[PBE+D3(BJ)] Cd3SSeTe (No. 8), Cm order with 57% unlike pairs: energy relative to the Cm order with 71% unlike pairs = 1.805 meV/atom
[DFT (PBEsol)] InGaAlAs3 (No. 8), Cm order with 57% unlike pairs (remark: doubtful: it includes the strain energy of another functional's geometry): energy relative to the Cm order with 71% unlike pairs = -0.266 meV/atom